Computed values

Q: What does r²SCAN with HSE06 band edges give for the osmium/zinc selenide (001) interface (remark: this method failed a lab check: a barrier's change between two contacts on one III–V crystal; this method failed a lab check: a barrier's change between two nitrides or other such compounds on Si or Ge)?
A: The electron barrier is 1.64 eV and the hole barrier is 0.65 eV.

When Ni on ThO2 is measured, the work of adhesion is 1.1 J/m² (1473 K, solid metal, equilibrium particle profile).
Task: estimate the r²SCAN+rVV10 result for nickel (001) deposited on thorium dioxide (110) (remark: this method failed a lab check: a work of adhesion's change between two substrates).
Answer: work of separation 1.41 J/m², work of adhesion (at most twice the metal's surface energy) 1.41 J/m² and contact angle 121 degrees

Task: estimate the r²SCAN with HSE06 band edges result for the tantalum disilicide/diamond (100) interface (remark: this method failed its lab check).
Answer: electron barrier 4.29 eV and hole barrier 1.01 eV

Task: estimate the r²SCAN+rVV10 with HSE06 band edges result for 1L-MoSeTe/1L-WSSe (remark: this method failed a lab check: barrier for holes).
Answer: hole barrier from the lower sheet into the upper -0.202 eV